Computed values

* rock-salt MgO, H_i, charge +1, atom: Mg with 1 H at 1.93 Å and 6 O at 1.97 to 2.29 Å, 1.9 Å from the defect: r2SCAN ground-state Bader charge of Mg 1.66 e, Δq_Bader(Mg) relative to the pristine bulk -0.01 e
* extra Mg atom in amorphous SiO2 with one OH group per six Si, charge +1, mean over cells' lowest sites: r2SCAN (remark: the glass is a bond-switching model) net Bader charge of Mg 1.13 e, N↑ − N↓ 1 Bohr magnetons
* Mg_i in CDO (SiCOH), CH3/Si = 2/3, charge 0, mean over cells' lowest sites: r2SCAN (remark: the glass is a bond-switching model) net Bader charge of Mg 1.70 e, N↑ − N↓ 0 Bohr magnetons
* Co in P63/mmc, (0001) cleavage through a layer of substitutional Mg on Co sites, 4.78 Mg per nm² or 1 per 4 primitive cells of the plane, neutral cell, cut between atomic planes 1.98 Å apart, with Mg on the relaxed surface after cleaving: PBEsol Mg Bader charge 1.36 e, minimum Mg-Co distance 2.627 Å, z(Mg) − z(topmost host atom) 0.93 Å, local magnetic moment on Mg 0.04 Bohr magnetons
* alpha-quartz SiO2 in P3221, Mg on Si's site next to Mg on Si's site, charge 0, atom: Mg with 4 O at 1.89 to 2.27 Å, part of the defect: r2SCAN ground-state Bader charge of Mg 1.71 e
* corundum (Al2O3), H_i–Mg_Al complex, charge 0, atom: Mg with 6 O at 1.87 to 2.22 Å and 1 H at 1.97 Å, part of the defect: r2SCAN ground-state Bader charge of Mg 1.65 e